First-principles data

When B_C–H complex near the SiO2/4H-SiC(11-20) interface (2.2 Å into the 4H-SiC from interface 1) is calculated with HSE06 (remark: one site in one model; the passivant doesn't stay bonded at the defect; includes a wider rearrangement of the stack; its depth differs with its charge; this method missed its lab check), the Fermi level above the 4H-SiC VBM at which charge states +2 and 0 have equal formation energy is 0.30 eV.